Simulation summary

Formula & Space group & Case & Theory & Remark & Result \\
\hline
NaSbF6 & Fm-3m & +1.6% uniaxial strain along [110], other dimensions held & PBE & - & mean electron mass 0.91 electron masses \\
Sc3InN4 & I4/mmm & +2% biaxial strain in the (001) plane & PBEsol & - & strain normal to the (001) plane -1.288 % \\
Sb2Se2Te & - & nanosheet, isotropic in-plane strain of +1.6% & LDA & doubtful & electron affinity 5.21 eV \\
B2NP & No. 115 & - & LDA & - & mean electron mass 0.23 electron masses \\
AsBr2KSn2 & No. 187 & strained +1.2% in shear between [0001] and [11-20] & PBE & - & energy relative to the unstrained cell 0.233 meV/atom; shear stress 0.195 GPa \\
GaInO3 & No. 146 & - & PBEsol & - & elastic constant C33 208.2 GPa; elastic constant C44 49.58 GPa \\
PdTe2 & P-3m1 & +2% biaxial strain in the (0001) plane, other dimensions held & PBE & - & lowest optical phonon at the zone centre (negative if imaginary) 71.10 cm⁻¹ \\
chalcopyrite cadmium germanium diarsenide & - & (001) plane strained biaxially by +1.5% & MACE-MPA-0 (machine-learned potential) & - & lowest optical phonon at the zone centre (negative if imaginary) 38.88 cm⁻¹ \\
O6PbSi2Sr & No. 123 & - & PBE & - & mean electron mass 0.29 electron masses \\
MnFeNi2P2 & Pmn21 & -2% uniaxial strain along [100] & PET-OMat-S (machine-learned potential) & - & volume 11.1 Å³ per atom \\
ordered SnSe1.25S0.75 & No. 8 & uniaxial strain ∥ [100]: -1% & HSE06@PBE & - & calculated smallest direct gap 1.067 eV \\
Ca2In2O5 & No. 46 & - & MACE-MPA-0 (machine-learned potential) & - & energy of formation -2.27 eV per atom \\
CuPtInPb & F-43m & - & PET-OMat-S (machine-learned potential) & - & volume 19.7 Å³ per atom \\
wurtzite indium monophosphide & - & under biaxial strain of +2% in the (0001) plane, other dimensions fixed & Vashishta (force field) & - & energy relative to the unstrained cell 8.996 meV/atom; mean in-plane stress, positive in tension 2.651 GPa \\
TaSi3C4 & P3m1 & - & r2SCAN+rVV10 & - & density of states within about 0.2 eV of the Fermi level 0.278 states/eV per atom \\
ordered Zn0.25Cd0.75S & No. 215 & - & WC & - & bulk modulus 68 GPa \\